Task: estimate the r2SCAN+rVV10 result for Cu2Ge3As2Te2 [Imm2].
Answer: ΔHf -0.06 eV per atom

Q: What does r²SCAN give for PtCdAs2P4 [Pnnn]?
A: The ΔHf is -0.12 eV per atom.

Task: estimate the r²SCAN result for NiGa2 [Cmcm].
Answer: ΔHf -0.24 eV per atom

Q: What does r²SCAN give for Sc2GeSe4 [R-3m]?
A: The ΔHf is -1.37 eV per atom.

Task: estimate the r²SCAN result for Ti4NbCN4 [R3m].
Answer: ΔHf -1.64 eV per atom

Task: estimate the r²SCAN result for RbMoBr4 [P21/c].
Answer: ΔHf -1.21 eV per atom

Task: estimate the r²SCAN result for InBr3 [P-3].
Answer: ΔHf -0.97 eV per atom
As measured, InBr3 (C2/m) has a formation enthalpy of -98.2 kcal/mol (298 K).

Q: What does HSE06+D3 give for RbNaSnSbBr [R3m]?
A: The ΔHf is -0.92 eV per atom.

Q: What does r²SCAN give for TbAlB4 [P6/mmm]?
A: The ΔHf is -0.33 eV per atom.

Task: estimate the r²SCAN result for Mg6TiO8 [Fm-3m].
Answer: ΔHf -3.03 eV per atom

Q: What does r2SCAN+U give for Rb3Cu5O4 [P2_1/c]?
A: The ΔHf is -1.00 eV per atom.

Q: What does HSE06 give for GaAlN2 [P3m1]?
A: The ΔHf is -1.03 eV per atom.

Task: estimate the HSE06 result for calcite-type TmBO3.
Answer: ΔHf -3.27 eV per atom

Q: What does r2SCAN+U give for TiNb3O6 [R-3]?
A: The ΔHf is -2.84 eV per atom.

Task: estimate the HSE06 result for Li2CaNb4O8 [P-62m].
Answer: ΔHf -2.56 eV per atom

Task: estimate the HSE06 result for InRhTeO6 [P4_2nm].
Answer: ΔHf -1.14 eV per atom